| Crystal | Space group | System | Functional | Remark | Result | lab value |
|---|---|---|---|---|---|---|
| CuInSn | P4/nmm | (100) surface, 6.7 Å film | r²SCAN | - | work function 4.34 eV | - |
| Zr2AuAg | P4/mmm | (110) surface, 8.6 Å film | WC | - | density of states within about 0.2 eV of the Fermi level 1.278 states/eV per atom | - |
| InVO4 | - | (001) film, about 7 Å thick, with S for the outermost O | LDA | - | computed band gap 0.00 eV | - |
| TaNb3S10 | P1 | - | PET-OMAD-S (machine-learned potential) | - | bulk modulus 38 GPa | - |
| scheelite-type CaMoO4 | I41/a | (001) surface, 11.3 Å film | HSE06@PBE | - | electron affinity 3.37 eV | - |
| YZr₂Zn₉ | C2/m | Sc substitutional on Zr, site fraction 1/6 | r²SCAN+SOC | - | density of states within about 0.4 eV of the Fermi level 0.614 states/eV per atom | - |
| Ag₈SbP₂ | C2/m | - | HSEsol+SOC | - | density of states within about 0.4 eV of the Fermi level 0.181 states/eV per atom | - |
| VW₄O₁₂ | I4/mmm | - | r²SCAN | - | density of states within about 0.4 eV of the Fermi level 0.292 states/eV per atom; spin polarisation near the Fermi level 27.45 %; largest spin moment on one atom 2.105 μB | - |
| CuAs₂Se | P3m1 | isolated sheet, number of layers: 1 | LDA | doubtful | work function 4.59 eV | - |
| Pb4Sn3S6Se | Cm | neutral Pb vacancy (site 4 of 4), 42-atom cell, from the pure elements | r²SCAN | doubtful | formation energy 1.22 eV | - |
| Sc₂AlNbO₇ | Cm | (0 1 0)-oriented surface, 8.9 Å thick film | HSEsol | - | computed band gap 5.44 eV | - |
| Y₂Pd₄Ga₃Ge | P-4m2 | neutral Y antisite on the Pd site (site 1 of 3), supercell size: 30 atoms | HSEsol | - | density of states within about 0.4 eV of the Fermi level 0.391 states/eV per atom | - |
| MnAl5 | P-62m | (10-10) surface, 4.0 Å film | HSE06 | - | largest spin moment on one atom 3.792 μB | - |
| Co3Si | P63/mmc | Mo substituting for Co, 1 in 18 | MS-B86bl | doubtful: it includes the strain energy of another functional's geometry | substitution energy 0.75 eV | - |
| Ti2Ga5 | P4/mbm | (100) surface, 13.6 Å film | PBEsol | - | work function 3.90 eV | - |
| Ca₂Co₄Ge₃P | P4mm | - | PBEsol | - | density of states within about 0.4 eV of the Fermi level 0.602 states/eV per atom; spin polarisation near the Fermi level 6.79 %; shear modulus (Hill average) 63.63 GPa; Young's modulus (Hill average) 158.5 GPa; elastic constant C11 184.3 GPa; elastic constant C12 38.86 GPa | - |
| Ga4GeSb2Te | I-42m | - | HSE06 | - | lattice constant a 6.063 Å; lattice constant c 12.13 Å; density 5.382 g/cm³; mean distance to the nearest neighbour 2.545 Å; shortest distance between two atoms 2.459 Å | - |
| cobalt metaborate (CoB₂O₄) | C2/c | - | HSE06 | not the ground state | computed gap between filled and empty levels 3.214 eV; largest spin moment on one atom 2.699 μB | - |
| hafnium indium carbide (Hf₂InC) | R3m | (11-20)-oriented surface, 4.9 Å thick film | HSE12s | - | computed band gap 0.00 eV | bulk Hf2InC (211 MAX phase, P63/mmc): band gap 0 eV (a metal, no gap) |
| Hf₃PtSe₈ | C2/m | - | PET-OMAD-S+D3(BJ) (machine-learned potential) | - | shear modulus (Hill average) 23.57 GPa; Young's modulus (Hill average) 59.34 GPa; Poisson's ratio (Hill average) 0.259 | - |
| Ga₂B₄As₃Sb₃ | P3m1 | neutral As antisite on the B site (site 2 of 4), supercell size: 36 atoms | r²SCANh | doubtful | net spin moment of the cell 0.000 μB | - |
| α-gallium telluride | - | Hg substitutional on Ga (site 1 of 3), doped with 5.56% mercury | rVV10 | doubtful | net spin moment of the cell 0.136 μB; largest spin moment on one atom 0.015 μB | - |
| Mo₅Ag | C2/m | (1 1 0)-oriented surface, 7.7 Å thick film | r²SCAN+SOC | - | surface energy 2.71 J/m2 | - |
| ScPt₂Si₂ | P4/nmm | Ni substitutional on Si (4-fold site), site fraction 1/16 | r²SCAN | - | density of states within about 0.4 eV of the Fermi level 0.488 states/eV per atom | - |